PBEsol predicts that Mg substituting for Ti (14-fold site) in Ti3VCo4 in P4/mmm (1 in 12) has an average DOS within approximately ±0.4 eV of the Fermi level of 1.082 states/eV per atom, a spin polarisation of the electronic states near the Fermi level of 23.54 % and a largest local magnetic moment (spin contribution) of 1.086 μ_B.

EV93 gives a neutral Bi vacancy (site 3 of 3) in Ba5Bi3O in Fmmm (36-atom cell) (remark: doubtful: a missing or small moment may come from starting with too little spin, or none) a computed gap between the highest occupied and lowest unoccupied levels of 0.000 eV.

PBEsol predicts that an As_{O} center (site 6 of 7) in MoO7SeZn2 in P2_1 (1 in 28) has a computed gap between the highest occupied and lowest unoccupied levels of 0.590 eV.

PBEsol gives a B_{Te} center in Nb5Te4 in I4/m (1 in 12) an average DOS within approximately ±0.4 eV of the Fermi level of 0.574 states/eV per atom.

DD-RSH-CAM gives a V_{I} (q = 0) center (2-fold site) in I3MnRb in P-1 (30-atom cell) (remark: doubtful) a computed largest Eg near the Fermi energy of 3.103 eV.

r²SCAN+SOC predicts that As2CdGeRb in P-1 (remark: doubtful: it includes the strain energy of another functional's geometry) has a formation energy of -0.41 eV/atom.

r2SCAN predicts that F6LaNaRb2 (100) in I4/m (6.3 Å film) (remark: doubtful: it includes the strain energy of another functional's geometry) has a surface energy γ of 0.34 J/m².

r2SCAN gives Mn substituting for Sc in MgSc2Ir in Fm-3m (1 in 16) a unit-cell parameter a of 6.649 angstrom, an average distance from the dopant site to its 8 nearest neighbors of 2.829 angstrom and a lattice volume change on a per-atom basis of -1.066 %.

HSE06 gives a Bi_{Ge} center (site 1 of 2) in GePd2 in P31m (1 in 9) (remark: doubtful: it includes the strain energy of another functional's geometry) a substitutional energy of 1.77 eV.

MVS predicts that a V_{Al} (q = 0) center in Al3BGa2N6 in R3 (48-atom cell) has a total spin moment per cell of 3 μ_B and a largest local magnetic moment (spin contribution) of 0.566 μ_B.

r²SCAN+rVV10 predicts that a V_{Co} (q = 0) center in CoRhSi2Sr in I-4m2 (25-atom cell, from the pure elements) has a defect formation energy of 1.70 eV.

PET-MAD-S 1.6 (machine-learned potential) predicts that ordered W0.6Mo0.4Si2 in I4/mmm has a B0 of 198 GPa.

r²SCAN+SOC predicts that Ge substituting for C in tetragonal YC2 in I4/mmm (1 in 16) has an average DOS within approximately ±0.4 eV of the Fermi level of 0.258 states/eV per atom.

HSE06 predicts that the (100) surface of Ba4SbTe2Cl in I4/mmm (10.3 Å film) has an EA of 2.18 eV.

r2SCAN predicts that MnAg4Pt4 in Cm has a net spin moment of 0.52 μB per atom.

SCAN+rVV10 predicts that a Cu_{Sn} center in L12 Pt3Sn in Pm-3m (25% Cu) has an average DOS within approximately ±0.4 eV of the Fermi level of 0.636 states/eV per atom.

PBEsol gives AlTa3 (001) in Cmcm (9.3 Å film) a workfunction of 4.90 eV.

HSE06 gives a neutral Al interstitial in Ba3AlN3 in P63/m (42-atom cell) (remark: doubtful) a computed largest Eg near the Fermi energy of 0.475 eV.

SOGGA predicts that Ge2LaNiRu (100) in I-4m2 (6.1 Å film) has an average DOS within approximately ±0.2 eV of the Fermi level of 0.547 states/eV per atom.

optB88-vdW predicts that A15 Nb3Pt has an average DOS within approximately ±0.4 eV of the Fermi level of 1.123 states/eV per atom.

r²SCAN+D3(BJ) gives S5Se2TeZr4 in Cm an average distance from Te to its 3 nearest neighbors of 2.888 angstrom and an average distance from S to its 3 nearest neighbors of 2.568 angstrom.

PET-MAD-S 1.6 (machine-learned potential) gives Ga2Po2Te2Zn in C2 a vt (polycrystal) of 1.733 km s⁻¹ and a θD^el of 181.0 K.

PBEsol gives Au substituting for Ta in TaCr2 in Fd-3m (1 in 8) an average DOS within approximately ±0.4 eV of the Fermi level of 0.948 states/eV per atom.

SOGGA predicts that a V_{Pt} (q = 0) center in Co2PtTi in P4/mmm (32-atom cell) has an average DOS within approximately ±0.4 eV of the Fermi level of 0.998 states/eV per atom, a spin polarisation of the electronic states near the Fermi level of -49.23 %, a total spin moment per cell of 12.87 μ_B and a largest local magnetic moment (spin contribution) of 1.038 μ_B.